## KSrAs (F$\bar{4}$3m, #216)
SevenNet-l3i5 (machine-learned potential) results
heat of formation: -0.72 eV per atom

## InGaPSb (Pmn2$_{1}$, #31)
PET-OMat-S (machine-learned potential) results
heat of formation: -0.16 eV per atom

## Nb$_{4}$Se$_{5}$STe$_{2}$ (P1, #1)
r²SCAN+D3(BJ) results
heat of formation: -0.91 eV per atom

## Mg$_{2}$Cd$_{3}$Se$_{3}$Te$_{2}$ (R3m, #160)
SevenNet-0 (machine-learned potential) results
heat of formation: -0.78 eV per atom

## ScAl3O6 (P-6m2)
DFT-LDA results
remark: doubtful: it includes the strain energy of another functional's geometry
heat of formation: -3.27 eV per atom

## CaPt$_{2}$SiGe (I4mm, #107)
optPBE-vdW results
heat of formation: -0.79 eV per atom

## Hf2ZrC3 (I4/mmm)
r²SCAN+SOC results
heat of formation: -1.11 eV per atom

## Na2ScCl5 (P4/mmm)
DFT-LDA results
remark: doubtful: it includes the strain energy of another functional's geometry
heat of formation: -1.97 eV per atom

## Y$_{2}$LuAlO$_{6}$ (R$\bar{3}$, #148)
DFT (PBEsol) results
heat of formation: -3.41 eV per atom

## ScAgS$_{2}$ (P3m1, #156)
DFT (PBEsol) results
heat of formation: -1.26 eV per atom

## TaNi$_{2}$Si$_{2}$ (I4/mmm, #139)
PET-OMat-S (machine-learned potential) results
heat of formation: -0.51 eV per atom

## ordered Mg$_{0.5}$Zn$_{0.5}$S (I4$_{1}$/amd, #141)
MS2 results
remark: doubtful: it includes the strain energy of another functional's geometry
heat of formation: -1.03 eV per atom

## K$_{2}$TlPBr$_{6}$ (R$\bar{3}$, #148)
AM05 results
heat of formation: -1.01 eV per atom

## Cd$_{2}$Zn$_{5}$O$_{7}$ (R3m, #160)
DFT (r2SCAN) results
heat of formation: -1.45 eV per atom

## V$_{4}$GaGeC$_{2}$ (P$\bar{6}$m2, #187)
DFT-LDA results
remark: doubtful: it includes the strain energy of another functional's geometry
heat of formation: -0.58 eV per atom

## B2PSb (I-42d)
DFT-LDA results
heat of formation: 0.01 eV per atom

## PbTi$_{2}$O$_{5}$ (C2, #5)
optPBE-vdW results
heat of formation: -2.83 eV per atom

## calcium scandate (CaSc$_{2}$O$_{4}$) (Fd$\bar{3}$m, #227)
SevenNet-l3i5+D3(BJ) (machine-learned potential) results
heat of formation: -3.48 eV per atom

## TaRuFe$_{4}$ (F$\bar{4}$3m, #216)
RPA@PBEsol results
remark: doubtful: it includes the strain energy of another functional's geometry
heat of formation: -0.03 eV per atom

## ordered Mg$_{0.75}$Hg$_{0.25}$Se (P$\bar{4}$3m, #215)
PBEsol+D3(BJ) results
heat of formation: -0.95 eV per atom

## Ga$_{7}$AlN$_{4}$P$_{4}$ (P3m1, #156)
hybrid DFT (HSE06) results
remark: doubtful: it includes the strain energy of another functional's geometry
heat of formation: -0.35 eV per atom

## MgGa2TiO6 (R3)
hybrid DFT (HSE06) results
heat of formation: -2.48 eV per atom

## BaAg2GaSn (Imm2)
DFT (PBEsol) results
heat of formation: -0.38 eV per atom

## Cs$_{2}$AgAuTe$_{2}$ (P$\bar{6}$m2, #187)
hybrid DFT (HSE06) results
heat of formation: -0.77 eV per atom

## ordered Si$_{0.5}$Ge$_{0.5}$ (P$\bar{3}$m1, #164)
RPA@r²SCAN results
heat of formation: 0.02 eV per atom

## aluminum vanadate (AlVO$_{4}$) (P2/c, #13)
DFT (PBEsol) results
heat of formation: -2.63 eV per atom

## Ba2Zn2GeSn (P-6m2)
PBEsol+D3(BJ) results
remark: doubtful: it includes the strain energy of another functional's geometry
heat of formation: -0.49 eV per atom

## Ba2RuAgC (P4/mmm)
MACE-MPA-0 (machine-learned potential) results
heat of formation: 0.06 eV per atom

## ZrNb$_{3}$C$_{4}$ (I4/mmm, #139)
SevenNet-l3i5 (machine-learned potential) results
heat of formation: -0.62 eV per atom

## BeZn3Te4 (R3m)
MACE-MPA-0+D3(BJ) (machine-learned potential) results
heat of formation: -0.34 eV per atom

## PtAl$_{7}$ (P$\bar{1}$, #2)
PET-OMAD-S (machine-learned potential) results
heat of formation: -0.22 eV per atom

## GaAl4N3As2 (R3m)
LAK results
remark: doubtful: it includes the strain energy of another functional's geometry
heat of formation: -0.74 eV per atom